First-principles data

hcp Al (space group P63/mmc)
functional: HSE06
stiffness matrix element C33: 118.3 GPa
stiffness matrix element C44: 12.39 GPa
Poisson's ratio νH in the Hill approximation: 0.384
speed of sound (longitudinal, polycrystalline): 6.217 km/s
transverse wave speed cT in a polycrystalline solid: 2.701 km/s
Debye temperature from elastic constants: 357.5 K
experiment: Al (Fm-3m): longitudinal speed of sound = 6374 m/s, or 6.374 km/s (293 K), transverse speed of sound = 3111 m/s (293 K); Al (face-centered cubic, Fm-3m): Poisson's ratio = 0.34; Al (phase not stated): Debye temperature = 405 K (78 to 293 K, diffraction, x-ray Debye-Waller factor)

Al4Co3Mn (space group P4/mmm)
functional: PET-OMat-S (machine-learned potential)
VRH shear modulus G: 92.92 GPa
E_Hill: 234.0 GPa
stiffness matrix element C11: 274.7 GPa
stiffness matrix element C12: 110.0 GPa
stiffness matrix element C13: 130.5 GPa
stiffness matrix element C33: 185.5 GPa

RhCaO (space group P42/mmc)
functional: r²SCAN
formation enthalpy: -1.41 eV/atom

CuKC2 (space group P42/mmc)
functional: LDA
remark: doubtful: it relaxed to a cell whose proportions differ from the given one's by over 8%
formation enthalpy: 0.41 eV/atom

M-type lutetium tantalate
functional: HSE06
conduction-band effective mass: 1.43 mₑ

CaSrRb2As2 (space group P-4m2)
functional: PBEsol
formation enthalpy: -0.80 eV/atom

Mg4Ru2CuAg (space group P4/mmm), 1 + 1 superlattice
functional: rMS-RPBEl
electronic density of states near the Fermi level (within about 0.4 eV): 0.475 states/eV per atom

gadolinium trihydride (space group P63/mmc)
functional: PBEsol
formation enthalpy: -0.66 eV/atom

wurtzite gallium arsenide (space group P63mc)
functional: MACE-MPA-0+D3(BJ) (machine-learned potential)
bulk modulus: 76 GPa
experiment: GaAs (zincblende, F-43m): bulk modulus = 75.4 GPa

Ag3Cu2Sc (space group Imm2)
functional: PBEsol
electronic density of states near the Fermi level (within about 0.4 eV): 0.539 states/eV per atom

NiPt2PdSiGe (space group P3m1), 3 + 3 superlattice
functional: PBEsol
mean atomic volume: 14.3 A^3/atom

InAuHf2 (space group I4/mmm)
functional: r²SCAN
calculated band gap: 0.00 eV